First-principles data

Compound & System & Functional & min. As-Cl distance (centre to ligand) [Å] & Longest As–Cl distance from the central atom to a ligand [Å] & As-S internuclear distance [Å] & Bond angle ∠(Cl–As–Cl) [°] & Smallest Cl–As–S valence angle [°] & Widest angle at arsenic between As–Cl and As–S bonds [°] \\
\hline
gaseous AsCl2(SMe)⁺ & doublet, cation of: dichloro(methanethiolato)arsine & ωB97X-D3(BJ) & 2.119 & 2.138 & 2.370 & 101 & 87 & 98 \\